First-principles data

crystal	space group	case	method	lattice constant a [Å]	lattice constant b [Å]	lattice constant c [Å]	density [g/cm³]	mean distance to the nearest neighbour [Å]	shortest distance from Cu to its first shell of neighbours [Å]
In<sub>2</sub>CuAg<sub>2</sub>	C2/m	+3% biaxial strain in the (010) plane	r²SCAN	11.23	2.946	7.462	8.750	2.720	2.700